Calculations on HfFeSn in No. 63 with r2SCAN yield a Hf-5d N(E_F) per eV per Hf atom of 0.40, a Fe-3d N(E_F) per eV per Fe atom of 0.94, a Sn-5s N(E_F) per eV per Sn atom of 0.028 and a Sn-5p N(E_F) per eV per Sn atom of 0.16.

With r2SCAN, we obtain for SrPt3In6 in No. 11 a Sr-4d N(E_F) per eV per Sr atom of 0.46, a Pt-5d N(E_F) per eV per Pt atom of 0.22, an In-5s N(E_F) per eV per In atom of 0.067 and an In-5p N(E_F) per eV per In atom of 0.40.

Calculations on CaAg2Au10 in No. 69 with r2SCAN yield a Ca-3d N(E_F) per eV per Ca atom of 0.20, an Ag-4d N(E_F) per eV per Ag atom of 0.049 and an Au-5d N(E_F) per eV per Au atom of 0.066.

Calculations on La5RuSi2 in No. 55 with r2SCAN yield a La-5d N(E_F) per eV per La atom of 0.96, a La-4f N(E_F) per eV per La atom of 0.091, a Ru-4d N(E_F) per eV per Ru atom of 0.28 and a Si-3p N(E_F) per eV per Si atom of 0.21.

With r2SCAN, we obtain for Ca3Cu2Al3 in No. 62 a Ca-3d N(E_F) per eV per Ca atom of 0.47, a Cu-3d N(E_F) per eV per Cu atom of 0.10 and an Al-3p N(E_F) per eV per Al atom of 0.74.

With r2SCAN, we obtain for YAu2Ga in No. 194 an Y-4d N(E_F) per eV per Y atom of 0.73, an Au-5d N(E_F) per eV per Au atom of 0.13, a Ga-4s N(E_F) per eV per Ga atom of 0.051 and a Ga-4p N(E_F) per eV per Ga atom of 0.62.

Calculations on Ni8SiP2 in No. 71 with r2SCAN yield a Ni-3d N(E_F) per eV per Ni atom of 0.55, a Si-3p N(E_F) per eV per Si atom of 0.31 and a P-3p N(E_F) per eV per P atom of 0.33.

Calculations on BaZnGa6 in No. 123 with r2SCAN yield a Ba-5d N(E_F) per eV per Ba atom of 0.23, a Zn-3d N(E_F) per eV per Zn atom of 0.010, a Ga-4s N(E_F) per eV per Ga atom of 0.050 and a Ga-4p N(E_F) per eV per Ga atom of 0.23.

Calculations on CaAuAl in No. 62 with r2SCAN yield a Ca-3d N(E_F) per eV per Ca atom of 0.29, an Au-5d N(E_F) per eV per Au atom of 0.054 and an Al-3p N(E_F) per eV per Al atom of 0.46.

Calculations on Pd3In2 in P63/mmc with r2SCAN yield a Pd-4d N(E_F) per eV per Pd atom of 0.14, an In-5s N(E_F) per eV per In atom of 0.053 and an In-5p N(E_F) per eV per In atom of 0.30.

With r2SCAN, we obtain for Au5Zn4 in No. 71 an Au-5d N(E_F) per eV per Au atom of 0.063 and a Zn-3d N(E_F) per eV per Zn atom of 0.005.

Calculations on MgPd6Cu in P4/mmm with r2SCAN yield a Pd-4d N(E_F) per eV per Pd atom of 1.18 and a Cu-3d N(E_F) per eV per Cu atom of 0.23.

Calculations on La2MnScSe6 in P21/c with r²SCAN+rVV10 yield a La-5d N(E_F) per eV per La atom of 0.005, a La-4f N(E_F) per eV per La atom of 0.003, a Mn-3d N(E_F) per eV per Mn atom of 0.061, a Sc-3d N(E_F) per eV per Sc atom of 0.022 and a Se-4p N(E_F) per eV per Se atom of 0.037.

With r2SCAN, we obtain for Li5Tl2 in No. 166 a Tl-6s N(E_F) per eV per Tl atom of 0.044 and a Tl-6p N(E_F) per eV per Tl atom of 0.92.

Calculations on ScIr4B in No. 191 with r2SCAN yield a Sc-3d N(E_F) per eV per Sc atom of 0.38, an Ir-5d N(E_F) per eV per Ir atom of 0.82 and a B-2p N(E_F) per eV per B atom of 0.23.

With r²SCAN+rVV10, we obtain for Cs2YPaSe4 in P2/m an Y-4d N(E_F) per eV per Y atom of 0.31, a Pa-6d N(E_F) per eV per Pa atom of 0.89, a Pa-5f N(E_F) per eV per Pa atom of 2.29 and a Se-4p N(E_F) per eV per Se atom of 0.040.

With r2SCAN, we obtain for TiNiPtGa in No. 119 a Ti-3d N(E_F) per eV per Ti atom of 0.30, a Ni-3d N(E_F) per eV per Ni atom of 0.16, a Pt-5d N(E_F) per eV per Pt atom of 0.046, a Ga-4s N(E_F) per eV per Ga atom of 0.002 and a Ga-4p N(E_F) per eV per Ga atom of 0.072.

With r2SCAN, we obtain for Ca2Rh in No. 12 a Ca-3d N(E_F) per eV per Ca atom of 0.29 and a Rh-4d N(E_F) per eV per Rh atom of 0.32.

With r²SCAN+rVV10, we obtain for Sr6In2NF in Fm-3m a Sr-4d N(E_F) per eV per Sr atom of 0.28, an In-5s N(E_F) per eV per In atom of 0.010, an In-5p N(E_F) per eV per In atom of 0.76, a N-2p N(E_F) per eV per N atom of 0.009 and a F-2p N(E_F) per eV per F atom of 0.003.

With r2SCAN, we obtain for TiPdCuSn in No. 216 a Ti-3d N(E_F) per eV per Ti atom of 1.26, a Pd-4d N(E_F) per eV per Pd atom of 0.21, a Cu-3d N(E_F) per eV per Cu atom of 0.052, a Sn-5s N(E_F) per eV per Sn atom of 0.019 and a Sn-5p N(E_F) per eV per Sn atom of 0.17.

Calculations on Ta3Cu3N in Fd-3m with r2SCAN yield a Ta-5d N(E_F) per eV per Ta atom of 0.78, a Cu-3d N(E_F) per eV per Cu atom of 0.17 and a N-2p N(E_F) per eV per N atom of 0.083.

With r²SCAN+rVV10, we obtain for Ba2Eu2BiAsO in No. 107 a Ba-5d N(E_F) per eV per Ba atom of 0.044, a Eu-5d N(E_F) per eV per Eu atom of 0.029, a Eu-4f N(E_F) per eV per Eu atom of 0.31, a Bi-6s N(E_F) per eV per Bi atom of 0.00, a Bi-6p N(E_F) per eV per Bi atom of 0.006 and an As-4s N(E_F) per eV per As atom of 0.00.

Calculations on ScCu2Si2 in No. 139 with r2SCAN yield a Sc-3d N(E_F) per eV per Sc atom of 0.45, a Cu-3d N(E_F) per eV per Cu atom of 0.060 and a Si-3p N(E_F) per eV per Si atom of 0.16.

With r2SCAN, we obtain for Au6Ga2Sb in No. 12 an Au-5d N(E_F) per eV per Au atom of 0.093, a Ga-4s N(E_F) per eV per Ga atom of 0.16, a Ga-4p N(E_F) per eV per Ga atom of 0.23, a Sb-5s N(E_F) per eV per Sb atom of 0.058 and a Sb-5p N(E_F) per eV per Sb atom of 0.52.